Computed values

LiCoO2(0001)/hexagonal MoTe2(0001) heterojunction by r2SCAN+rVV10 with HSE06 band edges → hole barrier from the film into the substrate -0.779 eV, electron barrier from the substrate into the film 2.27 eV
Fm-3m Pb(111) on P63/mmc CaIn2P2(0001) by r2SCAN+rVV10 (remark: this method failed a lab check: work of separation) → work of separation (WoS) 1.43 J/m²
Ga7Te10(01-12)/ZnSe(110) heterojunction by r2SCAN+rVV10 with HSE06 band edges → hole barrier from the film into the substrate 0.826 eV, electron barrier from the substrate into the film -0.0285 eV
Ag(111)/hexagonal MoTe2(0001) by r2SCAN+rVV10 → d_min (film–substrate) 2.85 angstrom, interface dipole barrier 0.199 eV